Q: What does r2SCAN ΔSCF on r2SCAN+rVV10 geometries give for an N atom (in NH2; bonded to 2 H, and to 2 W of the surface) of the adsorbed product of the step NH3 → NH2* + H* (NH3 dissociates at a bond to H) on W(110)-(2×1)-O (θ = 1/2, 3-fold hollow sites) (adsorbate coverage of 0.88 per nm²) (remark: not checked against measurements; the product may have lower forms)?
A: The shift in N 1s core ionisation energy (binding energy plus adsorbate-free surface work function) relative to nitrogen attached to 3 H in NH3 gas is -2.28 eV, the nitrogen 1s chemical shift (initial-state part, relative to nitrogen bonded to 3 H in NH3 vapour, after adding the work function of the surface without adsorbates) is 1.93 eV and the final-state (FS) term of the N 1s CLS (ref. N bound to 3 H in NH3 gas, adsorbate-free surface WF added) is -4.21 eV.

Task: estimate the r2SCAN+rVV10 result for the etch step (*NH)2(*O)SiF + HF(g) → (*NH)(*O)SiF2 + *NH2 (HF breaking the Si-N back bond) on amorphous Si2N2O with NH2, OH and NH surface densities of 1.7, 3.4 and 3.4 nm⁻², respectively (before its 1.71 Å bond breaks, the reacting Si has bonded neighbors F at 1.59 Å, O at 1.64 Å and N at 1.69 and 1.71 Å, simulation cell area 1.18 nm²) (remark: this method missed its lab check on barriers; a higher saddle may lie on the way; its edge-sharing tetrahedra may be unusually reactive; one patch of a glass that a learned potential made; one site of one small amorphous model; the surface is metastable, as it has a lower form).
Answer: activation energy from the adsorbed state 1.27 eV

Q: What does r2SCAN+rVV10 with HSE06 band edges give for a substitutional yttrium impurity at the bismuth site (Y_{Bi}) in rhombohedral bismuth triselenide (remark: this method missed its lab check)?
A: The only thermodynamically stable charge state is 0.00 e.

Q: What does DFT-r2SCAN give for cubic platinum dialuminide [Fm-3m] (fluorite-type, (001)[110] shear at a fixed pressure of 8 GPa, other stresses relaxed, stresses and strains counted from the 8 GPa hydrostatic state)?
A: The stiffness of the softest long-wavelength acoustic mode at a shear strain of 7% is 16.8 GPa.

Q: What does r2SCAN+rVV10 give for one HF molecule on free-standing graphene with a four-atom hole (one C and its three neighbours)?
A: The ZPE correction to the energy of the transition state for passing through, relative to the free gas is 0.066 eV.

Task: estimate the r2SCAN on r2SCAN+rVV10 geometries result for an S atom (bonded to H and C, and to 2 Ta of the surface) of intact adsorbed EtSH on adsorbate-free Ta (110) facet (adsorbate coverage of 0.81 per nm²) (remark: at best metastable, as a reacted form is lower).
Answer: initial-state Bader charge of S (no core hole) -0.35 e, final-state partial charge on S from Bader analysis, including the charge of the core hole -0.48 e and gain in QTAIM electron population of the adsorbate due to the core hole (exaggerates the charge transfer) 0.74

Task: estimate the HSE06 ΔSCF on HSE06+D3(BJ) geometries result for a Mo atom (bonded to 5 S at 2.37 to 2.40 Å; 2.3 Å from the defect's centre; 3.0 Å into the monolayer MoS2 from the other interface) at an S vacancy (charge -2; spin moment 2 μB; 1.5 Å into the monolayer MoS2 from the interface) in a stack of a-HfO2-coated MoS2 monolayer (remark: atoms' shifts narrowly missed their lab check; one small model of the interface; the mean of any spin-split line).
Answer: Mo 3d binding energy shift with respect to the same atom without the defect -1.47 eV

Task: estimate the ωB97X-D3(BJ) result for the vapor-phase conversion of HfH3(CH3O) and BH3 into HfH4 and BH2OCH3 by exchange of ligands.
Answer: distance between the Hf and O atoms of the reacting bond in the first reactant 1.88 angstrom, Hf-O Mayer BO (reacting bond, reactant 1) 1.14, Hirshfeld partial charge on the Hf atom of the first reactant 0.73 e, B–H bond length (reacting bond, second reactant) 1.20 angstrom, Mayer bond order (MBO) of the reactive B–H bond in the second reactant 0.98 and Hirshfeld partial charge on the B atom of the second reactant 0.18 e